DFT results

Compound; Space group; Theory; m*e (∥ layers) [m₀]; Electron density-of-states effective mass [m₀]; Effective density of states in the conduction band at 300 K [per cm³]; Splitting between the lowest CB and the next like-spin CB [eV]; Hole effective mass mh* [m₀]; Intralayer hole effective mass [m₀]
MnAsF2; P21/m; r2SCAN+U+rVV10; 0.34; 5.0; 2.8e+20; 0.00; 0.92; 0.61
PaOBr; P2/m; r2SCAN+rVV10; 2.4; 6.4; 4.1e+20; 0.02; 13; 9.0